Simulation summary

## tin dioxide, freestanding sheet
LDA results
average in-plane Young's modulus of the sheet: 125.5 N/m